Simulation summary

Formula; Space group; System; Method; Remark; Result
cadmium mercury sulfide Cd2HgS3; P3m1, #156; phosphorus dopant on a sulfur site (site 3 of 6), 1 in 18; PET-OMat-S+D3(BJ) (machine-learned potential); -; substitution energy 2.0 eV
Pt4SeS7; P3m1; sheet, 1 layer; DFT-HSE06; -; computed smallest direct gap 2.754 eV
Ga2AlAs2Sb; I-4m2, #119; -; DFT-PBE; -; "shear modulus (Hill average) 35.32 GPa; Young's modulus (Hill average) 87.56 GPa; elastic constant C11 110.6 GPa; elastic constant C12 19.10 GPa; elastic constant C13 39.28 GPa"
ordered Hf0.5Zr0.25Ti0.25N; P-1, #2; sulfur dopant on a nitrogen site (next to 3 Hf, 1 Ti and 2 Zr), 1 in 16; MACE-MPA-0 (machine-learned potential); -; substitution energy 2.2 eV
rhombohedral BiFeO3; -; neutral fluorine interstitial defect, 30-atom cell; DFT-PBE; -; "net spin moment of the cell 0.997 μB; largest spin moment on one atom 3.747 μB"
NiPS3; C2/m, #12; -; PBE+D3(BJ); not the ground state; volume 18 Å³/atom
rhombohedral CrCl3; -; isolated sheet, 1 layer; rev-vdW-DF2; -; ionization energy 6.8 eV
Ga6PAs5; P3m1, #156; neutral arsenic vacancy (site 1 of 5), 36-atom cell, from the pure elements; PBE+D3(BJ); doubtful: it includes the strain energy of another functional's geometry; formation energy 2.9 eV
ordered Si1.5Ge0.5C; P21, #4; bismuth dopant on a germanium site, 1 in 4; DFT-r2SCAN; -; substitution energy 2.4 eV
In3PAsSb(100) surface; Imm2, #44; 10.9 Å film; DFT-PBEsol; -; electron affinity 4.2 eV
tantalum germanide Ta5Ge3; Fmmm, #69; neutral tantalum vacancy (11-fold site), 32-atom cell, Ta-rich; AM05; doubtful: it includes the strain energy of another functional's geometry; formation energy 2.5 eV
ThTe2I2; C2/m; -; r2SCAN+D3(BJ); -; formation energy -1.3 eV/atom